Computed values

The (110) surface of Cs2NaInCl6 in Fm-3m (11.1 Å film) was studied in PBEsol+D3, where its EA equals 3.86 eV.
Within PBE+D3(BJ), a (0001)-oriented corundum-type Ga2O3 surface (6.8 Å film) is found to have an EA of 4.21 eV. Experiment gives Ga2O3 (β) an electron affinity of 4 eV (bulk).
a (110)-oriented ordered PbS0.5Se0.5 surface in #123 (12.0 Å film) was studied in r²SCAN, where its EA equals 3.07 eV.
a (11-20)-oriented SnGe4C surface in #156 (3.9 Å film) was studied in optB88-vdW, where its EA equals 4.39 eV.
Within PBEsol, a (11-20)-oriented ordered AlP0.5Sb0.5 surface in #156 (8.2 Å film) is found to have an EA of 3.92 eV.
Within RPBE+D3, the (11-20) surface of Al2NP in P3m1 (3.5 Å film) is found to have an EA of 2.99 eV.
Within PBE, a (100)-oriented Al3GaSc2N6 surface in #12 (9.1 Å film) is found to have an EA of 3.02 eV.
Within TPSS, a sheet of ordered In0.5Ga0.5Se in #160 (3 layers) (remark: doubtful) is found to have an EA of 4.80 eV.
Within PBE+D3, the (100) surface plane of argutite (GeO2) (4.4 Å film) is found to have an EA of 5.92 eV.
Within LDA, the (010) surface of M'-YTaO4 in P2/c (5.4 Å film) is found to have an EA of 3.32 eV.
Within PBE+D3(BJ), a sheet of Hf2TiSnS8 in Cm (2 layers) (remark: doubtful) is found to have an EA of 5.81 eV.
A sheet of InS was studied in PBEsol, where its EA equals 4.52 eV.
a (11-20)-oriented ZnGeN2 surface in #160 (4.8 Å film) was studied in PBEsol, where its EA equals 5.05 eV.
a (010)-oriented B2NAs surface in #12 (6.6 Å film) was studied in LDA, where its EA equals 4.81 eV.
A sheet of 1T-HfS2 in P-3m1 (3 layers) was studied in PBE, where its EA equals 5.15 eV.
a (110)-oriented sphalerite-type CdTe surface (11.6 Å film) was studied in PBE, where its EA equals 3.76 eV. Experiment gives CdTe (F-43m) an electron affinity of 4.5 eV (300 K).